Simulation summary

## ZnNiBa₂ (space group R3m)
HSE06 results
average DOS within approximately ±0.2 eV of the Fermi level: 0.595 states/eV per atom
mean carrier speed at the Fermi energy: 3.774 10⁵ m/s

## Cu₂RhBa, slab cut parallel to the (112̄0) plane, ~8 Å thick, indexed on the ordered crystal's axes, outermost Cu replaced by Ag
r²SCAN results
average DOS within approximately ±0.2 eV of the Fermi level: 0.555 states/eV per atom

## AlGa₃Ag (space group P6₃mc), (101̄0) slab, slab thickness = 5.1 Å
WC results
remark: doubtful
average DOS within approximately ±0.2 eV of the Fermi level: 0.334 states/eV per atom

## CuPtZr₄, slab cut parallel to the (100) plane, ca. 10 Å thick
MS-B86bl results
average DOS within approximately ±0.2 eV of the Fermi level: 1.117 states/eV per atom